Calculated properties

SevenNet-0 (machine-learned potential) gives orthorhombic ordered NiGe<sub>0.5</sub>Si<sub>0.5</sub> (No. 31) a cell volume per atom of 12.9 A^3/atom.